When BeZn3Te4 in I-42m, No. 121 (+2% (001) biaxial strain, out-of-plane dimension fixed) is calculated with r2SCAN meta-GGA, the lowest optical phonon at the zone centre (negative if imaginary) is 65.90 cm⁻¹, the mean electronic relative permittivity is 7.627, the long-wavelength refractive index (mean over directions) is 2.762 and the birefringence (extraordinary less ordinary index) is -0.031.

When Ti2GeSi3 in P4/nmm, No. 129 is calculated with DFT (PBEsol), the volume is 14 Å³/atom.

When 3R graphite (C) ([11-20] axis strained uniaxially by +2%) is calculated with rVV10 (remark: without LO-TO splitting), the highest zone-center phonon frequency is 1511 cm-1. When unstrained C (diamond, Fd-3m) is measured, the highest zone-centre phonon is 1332.3 cm⁻¹ (Raman).

We ran vdW-DF2 on PtAg3 in Pm-3m, No. 221 (remark: without LO-TO splitting) and found that its highest zone-center phonon frequency is 160 cm-1.